Calculations on an O atom (bonded to 1 In, 1 Ga and 2 Zn; 3.43 Å from the defect) at an O vacancy holding one H (charge +1; as H on metal; the missing O was bonded to 1 Ga and 3 Zn; nearest metals Zn at 1.8 Å, Zn at 1.9 Å, Zn at 2.6 Å, Ga at 3.0 Å and In at 3.4 Å) in amorphous InGaZnO4 (a-InGaZnO4) with DFT (r2SCAN) (remark: such values missed their lab check; a learned potential made the glass; the sign means little, as η is near 1) yield a quadrupole coupling C_Q of ¹⁷O of 1.87 MHz and a field-gradient asymmetry η of 0.92.